[LAK on r²SCAN geometries] amorphous In-Zn oxide (In:Zn = 2:1), O atom (neighbours In at 2.12 Å (which has 5 O), In at 2.13 Å (3 O), Zn at 2.19 Å (5 O), In at 2.23 Å (6 O); 2.92 Å from the defect) at an O vacancy holding one H (charge 0; as H on metal; the missing O was bonded to 3 In; nearest metals In at 1.7 Å, Zn at 2.4 Å, In at 2.5 Å, Zn at 2.5 Å and Zn at 3.2 Å) (remark: not checked against measurements; a learned potential made the glass; the structure isn't a minimum in HSE06; it may ionize in a larger cell; this form is never the stable one in HSE06): isotropic ¹⁷O hyperfine coupling = -24.6 MHz, principal ¹⁷O hyperfine value (smallest in size) = -17.0 MHz, principal ¹⁷O hyperfine value (middle in size) = -17.5 MHz, principal ¹⁷O hyperfine value (largest in size) = -39.3 MHz
[PBEsol on r²SCAN geometries] interstitial Ge impurity in hydrogenated silicon carbonitride dielectric (amorphous SiCN:H, [H] = 39 at.%), charge state 0, averaged over the lowest-energy site in each cell (remark: not checked against measurements; the glass is a bond-switching model): solution energy (against bulk Ge) = 1.13 eV, solution energy (against a free Ge atom) = -3.02 eV
[HSE06 + Boltzmann transport with a constant relaxation time] Ca2Os3B5 (space group C2, #5), r²SCAN geometry, b < c < a setting (remark: the same calculation in r2SCAN missed its lab check on Hall coefficients for a constant mean free path; the mean Hall coefficient's sign depends on the scattering that is assumed): ordinary weak-field Hall coefficient at 295 K (negative if electron-like) (averaged over directions) = 0.500 ×10⁻¹⁰ m³/C
[r2SCAN] MoP (space group P-6m2, #187), Al solute, chemical potentials bounded by the elemental phases or spontaneous vacancy formation, competing compounds not considered (remark: this method missed its lab check; this route is in doubt): equilibrium activation energy of diffusion by Mo vacancies, from its most stable site (Mo-rich) = 7.93 eV, equilibrium activation energy of diffusion by Mo vacancies, from its most stable site (P-rich) = 4.54 eV
[r²SCAN-D4//PBE0-D3(BJ)] gas-phase reaction WF5(NHtBu) → WF5 + NHtBu (remark: not checked against measurements): bond dissociation enthalpy at 298 K = 330.0 kJ/mol
[r2SCAN] H segregated to the coincidence interface between Ru(0001) and O-terminated alpha-quartz SiO2(0001), solute occupying an Ru site 1.8 Å from the interface plane, one per 0.82 nm², surface cells matched 13:4, rotated by 13.9°, SiO2 strained -0.9% and -0.9% (remark: not checked against measurements; an idealized interface, with no sites tried inside the SiO2; the solute relaxes over 1 Å off that site): segregation energy from an interstitial site in bulk Ru (negative if bound) = -0.08 eV
[r²SCAN+rVV10] amorphous SiBCN (hydrogen content 8 at.%, cell composition Si28B24N54C8H10), reaction Si-C + NH3 → Si-NH2 + H-C of one molecule with one Si-C bond, mean from a sample of 3 typical bonds (remark: barely checked against measurements; the glass is a bond-switching model; this glass's gap and easiest reactions may be those of defects; probably about 0.2 eV too low, to judge by coupled cluster on molecules; many such bonds gave no path; at some sites the attacked bond doesn't fully break; the search may have missed a lower form; at some sites a higher saddle may lie on the way; at some sites the H passes by way of another atom): transition-state energy (relative to the free gas and the empty glass) = 5.02 eV
[LDA] polar orthorhombic (Pca21) Hf0.5Zr0.5O2 with Ce on 6.25% of the cation sites, single-domain (001) epitaxial film at 0% in-plane biaxial strain, single Hf15Zr15Ce2O64 SQS, 1 ∥ long axis, 3 ∥ polarization defined relative to the fluorite phase (remark: not checked against measurements): elastic constant C11 = 401 GPa, elastic constant C22 = 399 GPa, elastic constant C33 = 382 GPa, elastic constant C23 = 139 GPa, elastic constant C13 = 134 GPa, elastic constant C12 = 168 GPa
[ωB97M-V/C-PCM//B3LYP-D4] reaction of the HF2⁻ anion with B(OH)2–NHSiH3 (model compound for SiBN) that cleaves the B–N linkage in water, 3 additional explicit water molecules, 1 M etchant, associative pathway, not the lowest path found (remark: this method missed its lab check): Gibbs energy barrier at 25 °C (largest rise from the reactants or any minimum reached first) = 94.2 kJ/mol
[r2SCAN] TiN (space group Fm-3m, #225), He at a vacancy trap on the Ti sublattice, He adjacent to 6 N, incl. Ti vacancy formation, μ_He from He(g), μ_Ti from pure Ti (remark: not checked against measurements): solution energy (without zero-point energy) = 4.15 eV, solution energy (with zero-point energy) = 4.26 eV
[HSE06 on r²SCAN geometries (VASP)] AlP (space group F-43m, #216), nitrogen replacing phosphorus at the intrinsic stacking fault on the (111) plane, 0 charge state, referenced to the corresponding site in the bulk (remark: not checked against measurements): site energy (0.4 Å from the fault's middle towards the anion face, in hexagonal stacking) = -0.010 eV, site energy (2.8 Å from the fault's middle towards the cation face, in hexagonal stacking) = -0.022 eV
[PBEsol] ZrSi (space group Cmcm), randomly placed Zr atoms on Si sites, 6.2 per 100 lattice sites, or 12% of the Si sites: density of states at the Fermi level = 0.53 states/(eV atom)
[r²SCAN on HSE06 geometries] low quartz (SiO2), Y_Si, charge +1, spin 1, about C1 symmetry, nucleus: O with 2 Si at 1.61 Å, 2.6 Å from the atom with the most spin (remark: a lower, rearranged state exists): quadrupole coupling eQVzz/h of ¹⁷O = -5.11 MHz, net spin on the atom (in its Voronoi cell) = 0.027 electrons
[DD-r²SCAN] C (space group Fd-3m, #227), Mo_C, net magnetization 1 μB (q = +1), 2 μB (q = 0) (remark: other motions may carry the capture; such barriers missed their lab check, and real ones can be far lower): Marcus capture barrier (hole capture at charge 0) = 1.27 eV
[PBEsol ΔSCF on r²SCAN+rVV10 geometries] bare RuAl(110), C atom (bonded to 3 H and C) of intact adsorbed EtCOOH, coverage 1.00 per nm² (remark: not checked against measurements): core-level C 1s binding-energy shift (relative to C bonded to 3 H and C in gaseous EtCOOH, after adding the adsorbate-free surface's work function) = -1.56 eV
[r²SCAN+rVV10] β-Si3N4(0001), surface coverage 6.0 NH2 nm⁻² and 6.0 NH nm⁻², reaction N-H* + HfI4 → N-HfI3* + HI (first ligand exchange), surface cell area 1.50 nm² (remark: this method missed its lab check on barriers; a lower path may exist): transition-state energy (relative to the separated reactants) = -0.69 eV, reverse barrier (from an intermediate) = 0.67 eV
[r²SCAN+rVV10//rev-vdW-DF2] CH3CH2CH2CH3 adsorbed on Si-terminated TiSi(210) (axes b < c < a) (remark: the same calculation in rev-vdW-DF2 missed its lab check): adsorption energy (negative if bound) = -0.52 eV, formation energy (against CH4(g) and H2(g)) = 1.69 eV
[PBE0-D3(BJ)/SMD//B3LYP-D4] aqueous cleavage of the Hf-O bond of Hf(OH)3-OZr(OH)3 (a cluster model of doped or mixed HfO2) by water, hydrolysis in pure H₂O, 3 explicit waters in addition to the reactants (remark: this method missed its lab check; includes the metal's uptake of water; the metal may hold too few waters; forms with a further bridge, which can be much lower, were left out): Gibbs energy of the reactant complex relative to the separated reactants (25 °C) = -57.0 kJ/mol, Gibbs energy of the transition state relative to the separated reactants (Hf-O breaks, 25 °C) = -7.8 kJ/mol, Gibbs energy of the product complex relative to the separated reactants (25 °C) = -17.6 kJ/mol
[B2GP-PLYP-D3(BJ)//ωB97X-D3(BJ)] dipolar dissociation (DD) channel e⁻ + C2F5Cl → Cl⁻ + [C2F5]⁺ + e⁻ (gas phase), parent molecule: chloropentafluoroethane (remark: not checked against measurements): thermochemical threshold energy at 0 K = 9.27 eV
[PBEsol] monoclinic (P21/c) ZrO2 with Sc on 6.25% of the cation sites and compensating vacancies on 1.56% of the O sites, clamped to the polar phase's (111) plane at +2% biaxial strain, in its own lowest orientation, one quasi-random Zr30Sc2O63 cell (remark: not checked against measurements): shortest edge of the pseudocubic cell = 4.964 Å, middle edge of the pseudocubic cell = 5.120 Å, longest edge of the pseudocubic cell = 5.330 Å
[LAK on r²SCAN geometries] amorphous InGaZnO4 with a low mass density of 4.75 g cm⁻³, Ga atom (bonded to 4 O at 1.84 to 1.91 Å), quenched, defect-free, sample ID 3 (remark: such values missed their lab check; a learned potential made the glass): quadrupole coupling C_Q of ⁷¹Ga = 20.9 MHz
[CCSD(T)//ωB97X-D3(BJ)] gaseous MoH2F4, name: tetrafluorodihydridomolybdenum (remark: not checked against measurements): vertical ionization energy = 12.00 eV, adiabatic ionization energy (the cation is rearranged) = 8.24 eV, vertical electron affinity = 2.81 eV, adiabatic electron affinity = 3.42 eV, anion vertical detachment energy = 3.86 eV
[RPBE + transition-state theory with r²SCAN vibrations] Al2Sc (space group Fd-3m, #227), at stoichiometry (remark: the same calculation in r2SCAN missed its lab check on diffusion in compounds; a lower path may exist): Arrhenius activation energy at 300 °C of the net-transport (not tracer) diffusivity of whole formula units = 2.66 eV, log10 of the net-transport (not tracer) diffusivity of whole formula units in cm²/s at 100 °C = -36.7, log10 of the net-transport (not tracer) diffusivity of whole formula units in cm²/s at 300 °C = -24.2, log10 of the net-transport (not tracer) diffusivity of whole formula units in cm²/s at 400 °C = -20.7
[PBEsol] Ga,F-codoped polar orthorhombic Hf0.5Zr0.5O2 (Pca2₁) with Ga on 6.25% of cation sites and F on 3.12% of anion sites, fully relaxed Hf15Zr15Ga2O62F2 supercell, one special quasi-random structure: mean static permittivity (at fixed strain) = 24.3, static permittivity along the long axis a (at fixed strain) = 21.4, static permittivity along b (at fixed strain) = 26.0, static permittivity along the polar axis c (at fixed strain) = 25.4
[transition-state theory on HSE06-D3(BJ)//r²SCAN+rVV10] 4H-SiC(11-20) with all other sites capped by H, reaction BH2* → BH* + H* (decomposition of an adsorbed fragment; the group's H moves to a surface C atom that is bonded to its site) at two bonded surface atoms (Si-BH2 and bare C), surface cell area 1.07 nm² (remark: r2SCAN+rVV10 missed its lab check on barriers; other bonds change too; the surface rearranged as it relaxed): log10 of the rate constant of crossing the barrier in s⁻¹ (from the start of the path, 1100 °C) = 6.3, log10 of the rate constant of crossing the barrier in s⁻¹ (from the start of the path, 1350 °C) = 7.4, log10 of the rate constant of crossing the barrier in s⁻¹ (from the start of the path, 1600 °C) = 8.2
[LAK + Landauer transport] (11-23) twin boundary in WC-type WC (remark: the same calculation in r2SCAN missed its lab check on pure metals' clean boundaries): specific resistance = 13.5 fΩ m², mean electron reflection probability = 73.6 %, Landauer conductance per area = 0.05456 ×10¹⁵ S/m²
[optB88-vdW//rev-vdW-DF2] Si transfer from adsorbed SiN(CH3)2 to the Co/Si-terminated CoSi(100) surface to give N(CH3)2* and Si* (remark: not checked against measurements): reaction energy (each species adsorbed separately) = -0.20 eV
[a collision-limit estimate on ωB97M(2)//PBE0-D3(BJ)] gas-phase reaction Se(OiPr)2 → Se(OiPr) + OiPr (remark: not checked against measurements): log10 of an upper bound on the high-pressure rate constant in s⁻¹ (200 °C) = -7.7, log10 of an upper bound on the high-pressure rate constant in s⁻¹ (300 °C) = -2.8, log10 of an upper bound on the high-pressure rate constant in s⁻¹ (400 °C) = 0.7
[HSE06 on r²SCAN geometries] amorphous multicomponent oxide with In, Ga and Zn cations in a mole ratio of 5:1:6, O atom (bonded to 2 In and 1 Zn; to 2 In and 2 Zn without the defect; 1.87 Å from the defect) at interstitial H (charge -1; as a hydroxyl; nearest metals Zn at 2.3 Å, Zn at 2.4 Å, Zn at 2.8 Å, Zn at 2.8 Å and In at 2.8 Å) (remark: such values missed their lab check; a learned potential made the glass; it may ionize in a larger cell; metals trap two of the electrons, and in HSE06 such forms are almost never as stable as charge +1; includes a lasting rearrangement of the glass; the sign means little, as η is near 1): quadrupole coupling C_Q of ¹⁷O = -4.22 MHz
[LAK on r²SCAN geometries] amorphous ternary oxide containing indium and zinc in a mole ratio of 1 to 5, Zn atom (bonded to 4 O; 3.07 Å from the defect) at an O vacancy holding one H (charge +1; as H on metal; the missing O was bonded to 1 In and 3 Zn; nearest metals Zn at 1.9 Å, Zn at 2.0 Å, In at 2.4 Å, Zn at 2.8 Å and Zn at 3.1 Å) (remark: such values missed their lab check; a learned potential made the glass): quadrupole coupling C_Q of ⁶⁷Zn = 19.7 MHz
[a collision-limit estimate on ωB97M(2)//PBE0-D3(BJ)] gas-phase reaction SeH(SiMe3) → SeH + SiMe3 (remark: not checked against measurements): log10 of an upper bound on the high-pressure rate constant in s⁻¹ (200 °C) = -21.5, log10 of an upper bound on the high-pressure rate constant in s⁻¹ (300 °C) = -14.8, log10 of an upper bound on the high-pressure rate constant in s⁻¹ (400 °C) = -10.0
[r²SCAN+rVV10] antipolar orthorhombic (Pbca) HfO2 with uncompensated vacancies on 1.56% of the O sites, stress-free, Hf32O63 cell: volume per cation site = 32.80 Å³